DFT results

Within transition-state theory on rev-vdW-DF2//r2SCAN+rVV10, the reaction O-H* + SiH2I2 → O-SiH2I* + HI at a full inhibitor layer of (dimethylamino)trimethylsilane (bound by SiMe3(NMe2) + H* → SiC3H9* + C2H7N; 2.8 per nm²), less one molecule per cell, on amorphous SiO2 with 4.1 OH/nm² (supercell area 1.45 nm², p_gas = 10 Pa) (remark: not checked against measurements; from a constrained structure, not a true saddle; one patch of a glass that a learned potential made; the slab has a lower form; with estimated vibrations) is found to have an Arrhenius activation energy of the reaction from the adsorbed state at 400 °C of 0.92 eV, a lg(k/s⁻¹) for the reaction starting from the adsorbed state, 400 °C of 5.2, a log10 of the reverse rate constant in s⁻¹ at 400 °C of 5.2 and a log10 of the reactive sticking coefficient at 400 °C of -9.2. Within transition-state theory on HSE06-D3(BJ)//r2SCAN+rVV10, the reaction O-H* + InMe3 → O-InMe2* + CH4 (InMe3 = trimethylindium) at a full inhibitor layer of aniline (bound by aniline + OH* → C6H6N* + H2O; 4.2 per nm²), less one molecule per cell, on amorphous HfO2 with 6.7 OH/nm² (supercell area 1.19 nm², p_gas = 10 Pa) (remark: not checked against measurements; one patch of a glass that a learned potential made; with estimated vibrations) is found to have an Arrhenius activation energy of the reaction from the adsorbed state at 250 °C of 0.38 eV, a lg(k/s⁻¹) for the reaction starting from the adsorbed state, 250 °C of 6.0, a log10 of the reverse rate constant in s⁻¹ at 250 °C of -6.2, an Arrhenius activation energy for product desorption into the gas phase at 250 °C of 0.09 eV, a log10[k_des(product) (s⁻¹)] at 250 °C of 12.0 and a log10 of the reactive sticking coefficient at 250 °C of -3.4. Within transition-state theory on rev-vdW-DF2//r2SCAN+rVV10, the reaction Ru(EtCp)* + H2 → RuH(EtCp)* + H* (with that H on an atom that held the fragment) on TiN(111), with a full layer of O in the places of the next N, and H on one O in three, carrying the product of O-H* + Ru(EtCp)2 → O-Ru(EtCp)* + EtCpH (supercell area 0.93 nm², p_gas = 10 Pa) (remark: not checked against measurements; the precursor's own reaction is doubtful; the reference surface relaxed to a lower form) is found to have an Arrhenius activation energy of the reaction from the adsorbed state at 250 °C of 0.59 eV, a lg(k/s⁻¹) for the reaction starting from the adsorbed state, 250 °C of 5.4, a log10 of the reverse rate constant in s⁻¹ at 250 °C of 12.9 and a log10 of the one-way (forward) rate per site in s⁻¹ at 250 °C, with no reverse reaction of -1.8. The reaction [C4H3S]* + Ru(tmm)(CO)3 → [C4H3S]Ru(tmm)(CO)2* + CO (Ru(tmm)(CO)3 = tricarbonyl(trimethylenemethane)ruthenium) at a full inhibitor layer of thiophene (bound by thiophene → C4H3S* + ½ H2; 4.7 per nm²), less one molecule per cell, on Cu(111) (clean surface) (supercell area 1.48 nm², p_gas = 10 Pa) was studied in transition-state theory on rev-vdW-DF2//r2SCAN+rVV10 (remark: not checked against measurements; an unconfirmed saddle; with estimated vibrations), where its Arrhenius activation energy of the reaction from the adsorbed state at 250 °C equals 1.98 eV, its lg(k/s⁻¹) for the reaction starting from the adsorbed state, 250 °C equals -6.5, its log10 of the reverse rate constant in s⁻¹ at 250 °C equals 6.8 and its log10 of the reactive sticking coefficient at 250 °C equals -19.7.